First-principles data

Within DFT-r2SCAN, Au1 Ca2 Cu1 P2 in P-6m2, no. 187 ((10-10)-plane biaxial strain: +1%) is found to have a softest optical mode frequency at q = 0 (negative if unstable) of 73.24 1/cm.

O4 Pt1 Sn1 in I4_1md, no. 109 was studied in MACE-MPA-0 (machine-learned potential), where its softest optical mode frequency at q = 0 (negative if unstable) equals 60.53 1/cm.

Ge2 Pb1 Pt3 Ti3 in I-4m2, no. 119 was studied in DFT-PBEsol, where its softest optical mode frequency at q = 0 (negative if unstable) equals 66.79 1/cm.

Within DFT-PBEsol, ordered YIn0.5Ga0.5 in Amm2, no. 38 is found to have a softest optical mode frequency at q = 0 (negative if unstable) of 76.10 1/cm, an electron-phonon coupling parameter of 0.372 and an average distance an electron travels between collisions at 300 K of 3.973 nm.

Ag1 Al5 Ga1 in P4/mmm, no. 123 was studied in DFT-PBEsol, where its softest optical mode frequency at q = 0 (negative if unstable) equals 75.17 1/cm, its ab-plane electron-phonon resistivity at 300 K equals 8.302 μΩ-cm, its phonon-limited electrical resistivity ρc at 300 K equals 12.00 μΩ-cm, its electron-phonon coupling parameter equals 0.745 and its average distance an electron travels between collisions at 300 K equals 8.072 nm.

ordered In0.6Ga0.2Al0.2P in R3m, no. 160 was studied in GFN1-xTB (tight binding), where its softest optical mode frequency at q = 0 (negative if unstable) equals 36.99 1/cm.

Se1 Sn3 Te2 in R32, no. 155 was studied in PET-OMat-S (machine-learned potential), where its softest optical mode frequency at q = 0 (negative if unstable) equals -86.62 1/cm.

Within PET-OMAD-S (machine-learned potential), Rb1 Sc1 Se2 in P-3m1, no. 164 is found to have a softest optical mode frequency at q = 0 (negative if unstable) of 65.79 1/cm.

Within DFT-PBEsol, CuFe2IO6 in R3 is found to have a softest optical mode frequency at q = 0 (negative if unstable) of 59.04 1/cm.

Hf2 Ir1 Ti3 in R-3m, no. 166 was studied in SevenNet-0 (machine-learned potential), where its softest optical mode frequency at q = 0 (negative if unstable) equals 22.51 1/cm.

Within AM05, chalcopyrite CuInS2 is found to have a softest optical mode frequency at q = 0 (negative if unstable) of 73.03 1/cm.

Within MACE-MPA-0 (machine-learned potential), Au7 Pd1 in Fm-3m, no. 225 is found to have a softest optical mode frequency at q = 0 (negative if unstable) of 54.94 1/cm.